Computed values

Sr2RhPdN (space group P4/mmm)
functional: DFT (r2SCAN)
4d orbital population per Rh atom (occupied states): 8.0
barycentre of the filled part of the Rh 4d band referenced to the Fermi energy: -2.53 eV
4d orbital population per Pd atom (occupied states): 9.7
barycentre of the filled part of the Pd 4d band referenced to the Fermi energy: -1.86 eV
2p orbital population per N atom (occupied states): 4.3
barycentre of the filled part of the N 2p band referenced to the Fermi energy: -4.22 eV

tetragonal Ra₃SrCa₂Mo₂O₁₂ (space group P-4m2, #115)
functional: DFT (r2SCAN)
4d orbital population per Mo atom (occupied states): 3.3
band center ε_4d − E_VBM of occupied Mo states: -3.85 eV
2p orbital population per O atom (occupied states): 5.1
band center ε_2p − E_VBM of occupied O states: -1.72 eV

monoclinic Cs₂Zn₄V₄O₁₅ (cesium zinc vanadium oxide) (space group C2/c, #15)
functional: DFT (r2SCAN)
5p orbital population per Cs atom (occupied states): 6.0
band center ε_5p − E_VBM of occupied Cs states: -5.81 eV
3d orbital population per Zn atom (occupied states): 9.9
band center ε_3d − E_VBM of occupied Zn states: -4.05 eV
3d orbital population per V atom (occupied states): 3.0
band center ε_3d − E_VBM of occupied V states: -2.94 eV

CaBiRhO6 (space group P-31c)
functional: DFT (r2SCAN)
6s orbital population per Bi atom (occupied states): 1.1
barycentre of the filled part of the Bi 6s band referenced to the Fermi energy: -9.13 eV
6p orbital population per Bi atom (occupied states): 1.1
barycentre of the filled part of the Bi 6p band referenced to the Fermi energy: -4.58 eV
4d orbital population per Rh atom (occupied states): 6.6
barycentre of the filled part of the Rh 4d band referenced to the Fermi energy: -4.30 eV

CaMgPt4 (space group F-43m)
functional: DFT (r2SCAN)
5d orbital population per Pt atom (occupied states): 9.1
barycentre of the filled part of the Pt 5d band referenced to the Fermi energy: -3.40 eV

orthorhombic Sr₄SnSbO (space group Cmcm, #63)
functional: r2SCAN+rVV10
5p orbital population per Sb atom (occupied states): 4.9
barycentre of the filled part of the Sb 5p band referenced to the Fermi energy: -1.43 eV
2p orbital population per O atom (occupied states): 5.4
barycentre of the filled part of the O 2p band referenced to the Fermi energy: -3.28 eV

tetragonal MnAu₂Zn intermetallic (space group P4/mmm, #123)
functional: DFT (r2SCAN)
3d orbital population per Mn atom (occupied states): 5.5
barycentre of the filled part of the Mn 3d band referenced to the Fermi energy: -3.40 eV
5d orbital population per Au atom (occupied states): 9.7
barycentre of the filled part of the Au 5d band referenced to the Fermi energy: -5.06 eV
3d orbital population per Zn atom (occupied states): 10
barycentre of the filled part of the Zn 3d band referenced to the Fermi energy: -7.69 eV

rhombohedral Gd₆BCl₁₂ (space group R-3, #148)
functional: r2SCAN+rVV10
5d orbital population per Gd atom (occupied states): 1.6
band center ε_5d − E_VBM of occupied Gd states: -4.30 eV
4f orbital population per Gd atom (occupied states): 7.1
band center ε_4f − E_VBM of occupied Gd states: -6.14 eV
2p orbital population per B atom (occupied states): 2.7
band center ε_2p − E_VBM of occupied B states: -1.42 eV

triclinic BiZnO₃ (bismuth zinc oxide) (space group P-1, #2)
functional: DFT (r2SCAN)
2p orbital population per O atom (occupied states): 5.1
band center ε_2p − E_VBM of occupied O states: -2.87 eV

Cd(NO3)(OH) (space group P21/c)
functional: DFT (r2SCAN)
4d orbital population per Cd atom (occupied states): 10
band center ε_4d − E_VBM of occupied Cd states: -5.94 eV
2p orbital population per N atom (occupied states): 1.8
band center ε_2p − E_VBM of occupied N states: -7.73 eV
1s orbital population per H atom (occupied states): 0.3
band center ε_1s − E_VBM of occupied H states: -5.28 eV

cubic VCoNiAl intermetallic (space group F-43m, #216)
functional: DFT (r2SCAN)
3p orbital population per Al atom (occupied states): 2.7
barycentre of the filled part of the Al 3p band referenced to the Fermi energy: -3.88 eV

orthorhombic Ba₂SnSbS₅ (space group Cmc2₁, #36)
functional: r2SCAN+rVV10
5p orbital population per Ba atom (occupied states): 6.0
barycentre of the filled part of the Ba 5p band referenced to the Fermi energy: -13.67 eV
5s orbital population per Sn atom (occupied states): 1.4
barycentre of the filled part of the Sn 5s band referenced to the Fermi energy: -8.06 eV
5p orbital population per Sn atom (occupied states): 2.0
5s orbital population per Sb atom (occupied states): 1.9

Pd3Ag5Au2 (space group P-1)
functional: DFT (r2SCAN)
4d orbital population per Pd atom (occupied states): 9.5
barycentre of the filled part of the Pd 4d band referenced to the Fermi energy: -2.10 eV
4d orbital population per Ag atom (occupied states): 9.9
barycentre of the filled part of the Ag 4d band referenced to the Fermi energy: -4.51 eV
5d orbital population per Au atom (occupied states): 9.8
barycentre of the filled part of the Au 5d band referenced to the Fermi energy: -4.22 eV

Cr5Te4Se4 (space group C2/m)
functional: DFT (r2SCAN)
4p orbital population per Se atom (occupied states): 4.6
barycentre of the filled part of the Se 4p band referenced to the Fermi energy: -2.83 eV

PbCo2SbO6 (space group R3)
functional: r2SCAN+U
5s orbital population per Sb atom (occupied states): 0.7
band center ε_5s − E_VBM of occupied Sb states: -8.26 eV
5p orbital population per Sb atom (occupied states): 1.1
band center ε_5p − E_VBM of occupied Sb states: -5.15 eV
2p orbital population per O atom (occupied states): 5.0
band center ε_2p − E_VBM of occupied O states: -3.23 eV

cubic TiPdPtCu intermetallic (space group F-43m, #216)
functional: DFT (r2SCAN)
3d orbital population per Cu atom (occupied states): 9.7
barycentre of the filled part of the Cu 3d band referenced to the Fermi energy: -2.63 eV

tetragonal TaIr₄Al₃ intermetallic (space group P4/mmm, #123)
functional: DFT (r2SCAN)
5d orbital population per Ta atom (occupied states): 3.9
barycentre of the filled part of the Ta 5d band referenced to the Fermi energy: -2.93 eV
5d orbital population per Ir atom (occupied states): 8.1
barycentre of the filled part of the Ir 5d band referenced to the Fermi energy: -3.64 eV
3p orbital population per Al atom (occupied states): 2.2
barycentre of the filled part of the Al 3p band referenced to the Fermi energy: -5.19 eV

tetragonal La₄O₄BrCl₃ (space group P4mm, #99)
functional: DFT (r2SCAN)
5d orbital population per La atom (occupied states): 1.2
band center ε_5d − E_VBM of occupied La states: -1.87 eV
4f orbital population per La atom (occupied states): 0.2
band center ε_4f − E_VBM of occupied La states: -0.96 eV
2p orbital population per O atom (occupied states): 4.7
band center ε_2p − E_VBM of occupied O states: -1.15 eV

hexagonal LaIrSn intermetallic (space group P-62m, #189)
functional: DFT (r2SCAN)
5s orbital population per Sn atom (occupied states): 1.3
barycentre of the filled part of the Sn 5s band referenced to the Fermi energy: -7.62 eV
5p orbital population per Sn atom (occupied states): 2.7
barycentre of the filled part of the Sn 5p band referenced to the Fermi energy: -2.93 eV

tetragonal BiNiTaO₆ (bismuth nickel tantalum oxide) (space group P4₂nm, #102)
functional: r2SCAN+U
5d orbital population per Ta atom (occupied states): 2.3
band center ε_5d − E_VBM of occupied Ta states: -3.81 eV
2p orbital population per O atom (occupied states): 5.0
band center ε_2p − E_VBM of occupied O states: -2.52 eV

tetragonal Ti₂TaPd₉ intermetallic (space group P4/mmm, #123)
functional: DFT (r2SCAN)
3d orbital population per Ti atom (occupied states): 2.7
barycentre of the filled part of the Ti 3d band referenced to the Fermi energy: -2.84 eV
5d orbital population per Ta atom (occupied states): 3.7
barycentre of the filled part of the Ta 5d band referenced to the Fermi energy: -4.04 eV
4d orbital population per Pd atom (occupied states): 9.2
barycentre of the filled part of the Pd 4d band referenced to the Fermi energy: -3.97 eV

monoclinic La₇NiRh₄ intermetallic (space group Cm, #8)
functional: DFT (r2SCAN)
4d orbital population per Rh atom (occupied states): 8.4
barycentre of the filled part of the Rh 4d band referenced to the Fermi energy: -2.50 eV

Ca2Ni3Ir (space group R-3m)
functional: DFT (r2SCAN)
3d orbital population per Ni atom (occupied states): 8.9
barycentre of the filled part of the Ni 3d band referenced to the Fermi energy: -1.66 eV
5d orbital population per Ir atom (occupied states): 8.5
barycentre of the filled part of the Ir 5d band referenced to the Fermi energy: -2.62 eV

orthorhombic Ca₂IrPtSn₄ intermetallic (space group Amm2, #38)
functional: DFT (r2SCAN)
5d orbital population per Ir atom (occupied states): 8.3
barycentre of the filled part of the Ir 5d band referenced to the Fermi energy: -2.74 eV
5d orbital population per Pt atom (occupied states): 9.1
barycentre of the filled part of the Pt 5d band referenced to the Fermi energy: -3.84 eV
5s orbital population per Sn atom (occupied states): 1.5
barycentre of the filled part of the Sn 5s band referenced to the Fermi energy: -7.77 eV

monoclinic Np₂Mo₃Si₄ (neptunium molybdenum silicide) (space group P2₁/c, #14)
functional: DFT (r2SCAN)
3p orbital population per Si atom (occupied states): 2.6
barycentre of the filled part of the Si 3p band referenced to the Fermi energy: -3.43 eV

cubic YAl₂ (yttrium dialuminide) (space group Fd-3m, #227)
functional: DFT (r2SCAN)
4d orbital population per Y atom (occupied states): 2.2
barycentre of the filled part of the Y 4d band referenced to the Fermi energy: -1.81 eV
3p orbital population per Al atom (occupied states): 2.3
barycentre of the filled part of the Al 3p band referenced to the Fermi energy: -3.05 eV

Ni3OF5 (space group P1)
functional: r2SCAN+U
3d orbital population per Ni atom (occupied states): 8.1
band center ε_3d − E_VBM of occupied Ni states: -2.37 eV
2p orbital population per O atom (occupied states): 4.8
band center ε_2p − E_VBM of occupied O states: -2.98 eV
2p orbital population per F atom (occupied states): 5.7
band center ε_2p − E_VBM of occupied F states: -3.76 eV

tetragonal Sc₂Rh₅ZnGe₂ (scandium rhodium zinc germanide) (space group P4/mbm, #127)
functional: DFT (r2SCAN)
4s orbital population per Ge atom (occupied states): 1.3
barycentre of the filled part of the Ge 4s band referenced to the Fermi energy: -10.22 eV
4p orbital population per Ge atom (occupied states): 2.8
barycentre of the filled part of the Ge 4p band referenced to the Fermi energy: -4.53 eV

Ag5(PO4)Se (space group P4/nmm)
functional: DFT (r2SCAN)
4d orbital population per Ag atom (occupied states): 9.8
band center ε_4d − E_VBM of occupied Ag states: -3.19 eV
3p orbital population per P atom (occupied states): 1.1
band center ε_3p − E_VBM of occupied P states: -6.48 eV
2p orbital population per O atom (occupied states): 5.1
band center ε_2p − E_VBM of occupied O states: -4.25 eV

CaAgAuIn (space group F-43m)
functional: DFT (r2SCAN)
5p orbital population per In atom (occupied states): 2.8
barycentre of the filled part of the In 5p band referenced to the Fermi energy: -2.58 eV

hexagonal InGa₄Sn intermetallic (space group P6/mmm, #191)
functional: DFT (r2SCAN)
4p orbital population per Ga atom (occupied states): 2.1
barycentre of the filled part of the Ga 4p band referenced to the Fermi energy: -3.84 eV
5s orbital population per Sn atom (occupied states): 1.6
barycentre of the filled part of the Sn 5s band referenced to the Fermi energy: -6.12 eV
5p orbital population per Sn atom (occupied states): 1.9
barycentre of the filled part of the Sn 5p band referenced to the Fermi energy: -3.00 eV

orthorhombic Ca₃Ir₂Ge₂ (calcium iridium germanide) (space group Pbcm, #57)
functional: DFT (r2SCAN)
5d orbital population per Ir atom (occupied states): 8.4
barycentre of the filled part of the Ir 5d band referenced to the Fermi energy: -2.43 eV
4s orbital population per Ge atom (occupied states): 1.6
barycentre of the filled part of the Ge 4s band referenced to the Fermi energy: -8.88 eV
4p orbital population per Ge atom (occupied states): 3.5
barycentre of the filled part of the Ge 4p band referenced to the Fermi energy: -2.84 eV